{"compound": "AsTe", "space_group": "P-1", "method": "r2SCAN+rVV10", "lattice vibrational free energy at 50 K [meV atom⁻¹]": 20, "lattice vibrational free energy at 100 K [meV atom⁻¹]": 12, "lattice vibrational free energy at 200 K [meV atom⁻¹]": -19, "lattice vibrational free energy at 298 K [meV atom⁻¹]": -60, "lattice vibrational free energy at 600 K [meV atom⁻¹]": -232, "lattice vibrational free energy at 1000 K [meV atom⁻¹]": -519}
{"compound": "Li2FeSiO4", "space_group": "Pmn21", "method": "r2SCAN+U", "first-neighbor distance r(Si–O) [Å]": 1.63, "first-neighbor distance r(Li–O) [Å]": 1.93, "first-neighbor distance r(Fe–O) [Å]": 1.99}
{"compound": "KPrSiSe₄", "space_group": "P2₁", "method": "r2SCAN+rVV10 and r2SCAN", "remark": "signs depend on the cell's orientation", "piezoelectric constant d14 [pC/N]": -0.3, "piezoelectric constant d16 [pC/N]": -2.5, "piezoelectric constant d21 [pC/N]": 0.1, "piezoelectric constant d22 [pC/N]": 10.8, "piezoelectric constant d23 [pC/N]": -4.8, "piezoelectric constant d25 [pC/N]": -0.5}
{"compound": "ordered AlSb₀.₅As₀.₅", "space_group": "I-42d", "system": "valence-band holes", "method": "r2SCAN+SOC", "maximum PF/τ at 300 K with a Seebeck coefficient of at least 100 μV/K in magnitude [×10¹⁰ W/(m K² s)]": 7.0, "maximum PF/τ at 600 K with a Seebeck coefficient of at least 100 μV/K in magnitude [×10¹⁰ W/(m K² s)]": 27}